InGaZnO4, recoiling O atom, layered Ga/Zn-ordered structure (b < a < c), 1 Ga + 3 In bonded neighbours, 182-atom box, T = 0 K, kick [-1 0.49 -0.37], 60° off the nearest bond direction, miss distance 0.8 Å to the Zn atom 3.7 Å ahead, single 20.6 eV run by r2SCAN molecular dynamics (remark: may be off, as a trajectory didn't conserve energy well) => elapsed time t at peak PE 109.3 fs, displacement of the primary knock-on atom from its lattice site at maximum potential energy 3.29 angstrom, minimum Ga–Ga distance reached in the cell 2.60 angstrom, Ga–In distance of closest approach in the simulation cell 3.05 angstrom, Ga–O distance of closest approach in the simulation cell 1.60 angstrom, Ga–Zn distance of closest approach in the simulation cell 2.44 angstrom
Sb2Te3, recoiling Sb atom, tetradymite structure, bonded to 6 Te, 140-atom cell at 0 K, at r2SCAN+rVV10's lattice, kicked about 3° off [0001], 53° from pointing at a bonded neighbour, on a line that passes 2.2 Å from the Te atom 4.8 Å ahead, one trajectory after a recoil of 4.38 eV by r2SCAN molecular dynamics => elapsed time t at peak PE 172.1 fs, displacement of the primary knock-on atom from its lattice site at maximum potential energy 2.07 angstrom, minimum Sb–Sb distance reached in the cell 3.47 angstrom, Sb–Te distance of closest approach in the simulation cell 2.58 angstrom, minimum Te–Te distance reached in the cell 2.94 angstrom
GaP [F-43m], recoiling Ga atom, bonded to 4 P, 144-atom cell at 0 K, kicked about 3° off [111], 3° from pointing at a bonded neighbour, on a line that passes 0.1 Å from the P atom 2.4 Å ahead, one trajectory after a recoil of 14.3 eV by r2SCAN molecular dynamics => elapsed time t at peak PE 141.5 fs, displacement of the primary knock-on atom from its lattice site at maximum potential energy 2.00 angstrom, minimum Ga–Ga distance reached in the cell 2.23 angstrom, Ga–P distance of closest approach in the simulation cell 1.72 angstrom, minimum P–P distance reached in the cell 1.89 angstrom
AlF3, recoiling F atom, α-AlF3 structure, bonded to 2 Al, 176-atom cell at 0 K, kicked along [0.86 0.14 -1 0.32], 29° from pointing at a bonded neighbour, on a line that passes 0.9 Å from the Al atom 1.6 Å ahead, one trajectory after a recoil of 29.7 eV by r2SCAN molecular dynamics => elapsed time t at peak PE 63.5 fs, displacement of the primary knock-on atom from its lattice site at maximum potential energy 3.69 angstrom, minimum Al–Al distance reached in the cell 2.85 angstrom, Al–F distance of closest approach in the simulation cell 1.22 angstrom, minimum F–F distance reached in the cell 1.58 angstrom